First-principles data

DFT (r2SCAN) run on GaAs in F-43m, in shear on (111) along [-1-12], other stresses relaxed finished: shortest Ga–As bond length at peak stress among bonds present in the unstrained crystal = 2.4 Å, length of the longest original Ga–As bond at the stress maximum = 2.60 Å